{"formula": "Cd3Tl2Sb3", "sg": "C2/m", "xc": "r2SCAN+rVV10", "formation energy [eV atom⁻¹]": -0.10}
{"formula": "Ag5Pd2F12", "sg": "P-1", "xc": "r2SCAN", "formation energy [eV atom⁻¹]": -1.33}
{"formula": "C6H8Na2O11S2", "sg": "P-1", "xc": "r2SCAN+rVV10", "formation energy [eV atom⁻¹]": -1.02}
{"formula": "NiRh4Cu", "sg": "P4/mmm", "xc": "r2SCAN", "formation energy [eV atom⁻¹]": 0.06}
{"formula": "CaLa2Se3", "sg": "Immm", "xc": "r2SCAN+rVV10", "formation energy [eV atom⁻¹]": -2.25}
{"formula": "CsTl2ScF6", "sg": "P21/c", "xc": "r2SCAN", "formation energy [eV atom⁻¹]": -3.09}
{"formula": "NaErP4O12", "sg": "P21/c", "xc": "r2SCAN", "formation energy [eV atom⁻¹]": -2.66}
{"formula": "MgCdMnCl6", "sg": "P42nm", "xc": "r2SCAN+U", "formation energy [eV atom⁻¹]": -1.69}
{"formula": "BaYBr5", "sg": "C2/c", "xc": "r2SCAN+rVV10", "formation energy [eV atom⁻¹]": -2.23}
{"formula": "Na3Pu4O12", "sg": "P-1", "xc": "r2SCAN", "formation energy [eV atom⁻¹]": -2.71}
{"formula": "La2Co3Al9", "sg": "C2/c", "xc": "r2SCAN", "formation energy [eV atom⁻¹]": -0.44}
{"formula": "C3H10BaNO9P3", "sg": "P-1", "xc": "r2SCAN+rVV10", "formation energy [eV atom⁻¹]": -1.33}